HSE06 predicts that Tl2HgSnTe4 in I-42m has a calculated band gap of 0.5 eV. r²SCAN gives FePd3B in Pnma a calculated band gap of 0.0 eV. HSE06 predicts that CsInBr3 in P21/c, monoclinic has a calculated band gap of 3.9 eV. HSE06 gives Na3PO4 in P-421c a calculated band gap of 6.1 eV. r²SCAN+rVV10 predicts that Rb3Ca2MgBi3 in Cmme, orthorhombic has a calculated band gap of 1.2 eV. r²SCAN+rVV10 predicts that Bi2Se3 in P63cm, hexagonal has a calculated band gap of 1.3 eV. Measurements on Bi2Se3 (phase not stated) find a band gap of 0.3 eV (approximate value). HSE06 predicts that Cs3MgCl5 in I4/mcm, tetragonal has a calculated band gap of 6.0 eV. r²SCAN+U predicts that V3Mo2O13 in C2/m, monoclinic has a calculated band gap of 1.2 eV. r²SCAN predicts that AcTiO3 in R-3c, rhombohedral has a calculated band gap of 0.0 eV. GGA-PBE predicts that TeS in P3121, trigonal has a calculated band gap of 0.6 eV. HSE06 gives BaBeSi2Te6 in I4/mcm a calculated band gap of 1.5 eV. HSE06 gives CsZn2PS in I4mm, tetragonal a calculated band gap of 2.5 eV.